When Ti3NbIn in Cmcm is calculated with r2SCAN, the heat of formation is -0.10 eV atom⁻¹. We ran r2SCAN on YSc2Sn in Cmcm and found that its heat of formation is -0.55 eV atom⁻¹. When MnIr3Ga2 in Cmmm is calculated with r2SCAN, the heat of formation is -0.49 eV atom⁻¹. When SrLa3Co in Cmmm is calculated with r2SCAN, the heat of formation is 0.06 eV atom⁻¹. When C20H10F2N2O2 in P-1 is calculated with r2SCAN+rVV10, the heat of formation is -0.10 eV atom⁻¹. We ran r2SCAN on Rb3Cu2F7 in I4/mmm and found that its heat of formation is -2.45 eV atom⁻¹. When La5Zn5Ga2 in C2/m is calculated with r2SCAN, the heat of formation is -0.39 eV atom⁻¹. We ran r2SCAN+rVV10 on Cs4PbCl6 in R-3c and found that its heat of formation is -2.11 eV atom⁻¹. We ran r2SCAN on Ca3Ga2Si3O12 in Ia-3d and found that its heat of formation is -3.00 eV atom⁻¹. When CaLa3Mg4 in Pmmm is calculated with r2SCAN, the heat of formation is -0.11 eV atom⁻¹. We ran r2SCAN+rVV10 on Cr2SeS3 in P3m1 and found that its heat of formation is -0.66 eV atom⁻¹. When K3Na3MgBr8 in R-3m is calculated with r2SCAN+rVV10, the heat of formation is -1.84 eV atom⁻¹. We ran r2SCAN on Li3CuNp2Se6 in C2/m and found that its heat of formation is -1.34 eV atom⁻¹. When Ga(NH3)2Cl3 in C2/m is calculated with r2SCAN+rVV10, the heat of formation is -0.83 eV atom⁻¹. We ran r2SCAN on Mg2Rh3Ga in Cmmm and found that its heat of formation is -0.65 eV atom⁻¹. When HgZnGeS4 in I-4 is calculated with r2SCAN, the heat of formation is -0.49 eV atom⁻¹.